Computed values

Q: What does DFT-r2SCAN give for Hf12AgC8S8 in R-3m, rhombohedral?
A: The total magnetic moment per atom is 0.0 μ_B/atom.

Task: estimate the r2SCAN+U result for La2WO6 in P-3, trigonal.
Answer: shear modulus of elasticity 54 GPa and Young's modulus of elasticity 142 GPa

Task: estimate the DFT-r2SCAN result for Ti6Fe5In2 in Cmmm, orthorhombic (remark: the magnetic order is undecided).
Answer: total magnetic moment per atom 0.1 μ_B/atom

Q: What does r2SCAN+U give for AgFeO3 in Pnma, orthorhombic?
A: The total magnetic moment per atom is 0.0 μ_B/atom.

Task: estimate the G₀W₀@r2SCAN result for Rb3Al2AsSe3 in Pnma, orthorhombic.
Answer: calculated fundamental band gap from G₀W₀ 3.29 eV

Task: estimate the DFT-r2SCAN result for the (001) facet of Y2RhGe6 in Cmce, orthorhombic.
Answer: r2SCAN E_ads(H2O, molecular) -0.28 eV

Task: estimate the r2SCAN+rVV10 result for K2Ba2Te3 in I213, cubic.
Answer: εs 11

Task: estimate the DFT-PBEsol result for Ti7Ni3Pt6N3 in Pm-3m.
Answer: shear modulus of elasticity 107 GPa and Young's modulus of elasticity 279 GPa

Task: estimate the DFT-r2SCAN result for Ca3LaN3 in P63/mmc, hexagonal.
Answer: crystal density 3.81 g cm⁻³, ΔE vs. competing phases 83 meV per atom and cohesive energy 4.55 eV/atom

Q: What does DFT-HSE06 give for CdBe2S3 in Cmc21, orthorhombic?
A: The calculated minimum vertical gap between the valence and conduction bands is 4.23 eV, the crystal density is 3.64 g cm⁻³ and the ΔE vs. competing phases is 35 meV per atom.

Task: estimate the DFT-r2SCAN result for Rb2UO4 in I4/mmm.
Answer: volume per atom 19 Å3/atom

Q: What does DFT-r2SCAN give for Sc3GeN3 in P21/m?
A: The calculated band gap Eg is 0.0 eV.

Task: estimate the r2SCAN+rVV10 result for the (0001) facet of AgRh2O4 in R-3m, rhombohedral.
Answer: work function Φ 7.0 eV

Q: What does r2SCAN+U give for Lu2CuO4 in I4/mmm, tetragonal?
A: The site magnetic moment (max.) is 0.57 μB, the Js is 0.00 T and the energy of the lowest non-ferromagnetic order relative to the ferromagnetic state is -176 meV per magnetic atom.

Q: What does r2SCAN+D4 give for the (010) facet of TiS5 in Cmcm, orthorhombic?
A: The IP is 5.4 eV.

Task: estimate the r2SCAN+rVV10 result for Sr3Pt2Sb2HI in R3m (remark: with most of the surface rearranged).
Answer: surface energy weighted by Wulff facet area fractions 0.69 J/m^2, Wulff area ratio A_{hkl}/A_total for the dominant form 27 %, equilibrium crystal shape (ECS) flatness 1.53, elongation ratio of the Wulff shape 1, sphericity of the equilibrium crystal shape 0.92 and formation energy of a 5-nanometer particle -1.007 eV/atom

Q: What does DFT-r2SCAN give for Zr3CTe in Cmcm, orthorhombic?
A: The ΔHf is -0.9 eV/atom.

Q: What does DFT-r2SCAN give for LiSn4S8 in F-43m, cubic?
A: The total magnetic moment per atom is 0.0 μ_B/atom.

Task: estimate the r2SCAN+rVV10 result for the (100) facet of Ag2CdSnSe2S2 in C2, monoclinic.
Answer: surface energy per unit area 0.3 J/m^2

Task: estimate the r2SCAN+rVV10 result for KHf2As3 in P-3m1, trigonal.
Answer: crystal density 7.30 g cm⁻³, ΔE vs. competing phases -36 meV per atom, cohesive energy 4.93 eV/atom and electronic DOS g(EF) 0.17 per eV per atom

Q: What does DFT-HSE06 give for La2ZnP4 in P21, monoclinic?
A: The calculated minimum vertical gap between the valence and conduction bands is 0.67 eV, the calculated SOC-corrected band gap is 0.55 eV, the crystal density is 4.98 g cm⁻³ and the ΔE vs. competing phases is 71 meV per atom.

Q: What does DFT-r2SCAN give for the (10-11) facet of ReAu11Bi6Sb12Te6 in P-3, trigonal?
A: The surface energy per unit area is 0.4 J/m^2.

Experiment gives VO2 (P21/c) a density of 4.65 g/cm³ (specific gravity).
Q: What does r2SCAN+U give for vanadium dioxide(M1) in P21/c, monoclinic?
A: The crystal density is 4.66 g cm⁻³ and the ΔE vs. competing phases is -17 meV per atom.

Task: estimate the DFT-r2SCAN result for YPb2Sn in Cmcm, orthorhombic.
Answer: total magnetic moment per atom 0.0 μ_B/atom